DFT results

Compound	Method	Remark	ε(0)
Zn0.62Al0.38O1.19 glass	r²SCAN	a learned potential made the glass	9.95
Al0.55Hf0.26Ti0.19O1.725 glass	r²SCAN	a learned potential made the glass	16.0
Al0.4Nb0.38Hf0.22O1.99 glass	r²SCAN	a learned potential made the glass	16.0
SiLaOxNy glass (Si:La = 80:20, O:N = 50:50)	r²SCAN	a learned potential made the glass	10.6
amorphous B66K18Si16 oxide	r²SCAN	a learned potential made the glass	5.09
Zn0.79Al0.21O1.105 glass	r²SCAN	a learned potential made the glass	10.9
As20Ge17Se57Te6 glass	r²SCAN	a learned potential made the glass	9.64
amorphous Si60B40 oxide	r²SCAN	a learned potential made the glass	3.63